DFT results

formula	symmetry	case	functional	remark	energy of substitution [eV]
tantalum disulfide	R-3m	Li_Ta, on 1 of 8 sublattice sites	hybrid DFT (HSE06)	doubtful: it includes the strain energy of another functional's geometry	1.41
InGa2N2As	P3m1	Pb substituting for In (site 2 of 2), 1 in 8	mBEEF	doubtful: it includes the strain energy of another functional's geometry	1.90